compound, space group, theory, volume [A^3/atom]
tetragonal Co3Ru, I4/mmm, r2SCAN, 12